When rhombohedral Li1 Lu1 S2 (R-3m) is calculated with r2SCAN, the formation energy is -2.1 eV per atom.
We ran r2SCAN on Co4Al3Ge (Pmmm) (-2% uniaxial strain along [001]) and found that its density of states within about 0.2 eV of the Fermi level is 0.390 states/eV per atom, its spin polarisation near the Fermi level is 58.80 % and its largest spin moment on one atom is 0.568 μB.
When KH (Fm-3m) is calculated with HSE06, the theoretical smallest direct gap is 4.482 eV.
We ran PBEsol on Sr2FeNbO6 (C2/m) (-1.2% uniaxial strain along [010]) (remark: not the ground state) and found that its volume is 12 Å³ per atom.
When rhombohedral Au1 F6 Rb1 (R-3) is calculated with rSCAN, the hole mass (harmonic mean over directions) is 4.769 m_e.
We ran WC on tetragonal Fe2 In1 Ti1 (P4/mmm) (↑↓↑↓ spin order) and found that its density of states within about 0.4 eV of the Fermi level is 1.116 states/eV per atom and its largest spin moment on one atom is 0.519 μB.
We ran r2SCAN on BaSnBi2 (Cmcm) (+1% biaxial strain in the (100) plane) and found that its lattice constant a is 4.825 Å, its lattice constant b is 12.68 Å, its lattice constant c is 9.288 Å, its density is 7.881 g/cm³, its mean distance to the nearest neighbour is 3.311 Å and its shortest distance from Ba to its first shell of neighbours is 3.570 Å.
We ran r2SCAN on hexagonal Al3 Re1 Si2 Zr3 (P-62m) (uniaxially strained by +3% along [0001]) and found that its mean transverse strain is -0.879 %.
When CdZnTe2 (P-4m2) (+1% uniaxial strain along [110]) is calculated with PBEsol, the hole mass (harmonic mean over directions) is 0.161 m_e, the median energy of the optical transitions is 4.098 eV, the energy relative to the unstrained cell is 0.272 meV/atom and the uniaxial stress, positive in tension is 0.320 GPa.
When trigonal Ge6 S1 Se3 Te2 (P3m1) ((0001) plane strained biaxially by +2%) is calculated with r2SCAN, the energy relative to the unstrained cell is 5.537 meV/atom and the mean in-plane stress, positive in tension is 1.812 GPa.
When B2 cobalt monosilicide (uniaxially strained by -0.8% along [001]) is calculated with WC, the density of states within about 0.2 eV of the Fermi level is 0.881 states/eV per atom, the mean Fermi velocity is 2.491 10⁵ m/s, the spin polarisation near the Fermi level is -55.26 % and the largest spin moment on one atom is 0.490 μB.
We ran SevenNet-l3i5 (machine-learned potential) on monoclinic C2 Cr3 Mo2 (C2/m) and found that its lowest optical phonon at the zone centre (negative if imaginary) is 117.0 cm⁻¹.
We ran HSE06 on monoclinic potassium pentaselenide (K<sub>2</sub>Se<sub>5</sub>) (C2/m) and found that its electron effective mass is 0.54 electron masses.
When K2CdGeSe3S (Cmm2) is calculated with r2SCAN, the volume is 27 Å³ per atom.
When cubic C1 Si1 Y3 (Pm-3m) is calculated with PET-OMat-S (machine-learned potential), the volume is 22 Å³ per atom.
We ran LDA on GeSi5N8 (I-4) and found that its formation energy is -1.2 eV per atom.